{"formula": "low-density amorphous InGaZnO4 (4.75 g/cm³) containing one interstitial H2 molecule", "xc": "HSE06", "remark": "a learned potential made the glass; not checked against measurements", "standard deviation over void-adjacent sites of the lowest single-step barrier for H2 dissociation into a metal-bound H and a hydroxyl in charge state 0 [eV]": 0.08}